Simulation summary

With HSE06, we obtain for Pb_Ga in ZnInGaO4 (indium gallium zinc oxide) [No. 160] a nearest-neighbour distance d_NN of Pb (neighbour: O), charge +1 of 2.06 Å, a Pb displacement from the ideal lattice site, charge state +1 of 0.03 Å, a nearest-neighbour distance d_NN of Pb (neighbour: O), charge 0 of 2.15 Å, a Pb displacement from the ideal lattice site, charge state 0 of 0.06 Å, a nearest-neighbour distance d_NN of Pb (neighbour: O), charge -1 of 2.25 Å and a Pb displacement from the ideal lattice site, charge state -1 of 0.13 Å.

With RPBE at r2SCAN's lattice, we obtain for C on Si's site next to Ga on Si's site in α-quartz SiO2 [P3221] (charge -1, C1 symmetry, local vibrational mode: the 2nd highest of 5, in a phonon gap) (remark: its lab check passed, but had no case like this) a harmonic wavenumber of 930 1/cm.